First-principles data

When Fe6ZnGe (space group P4/mmm) (+0.8% biaxial strain in the (001) plane) is calculated with r2SCAN meta-GGA, the average volume per atom is 12.1 A^3/atom. We ran r2SCAN meta-GGA on LaAuCo2 (space group R3m) and found that its average volume per atom is 19.7 A^3/atom. When FeIr2Mg3 (space group P4/mmm) is calculated with BLYP (remark: not the ground state), the total magnetic moment per atom is 0.48 μ_B/atom. When Rb2AcYTe4 (space group P2/m) is calculated with r2SCAN meta-GGA, the average volume per atom is 40.9 A^3/atom.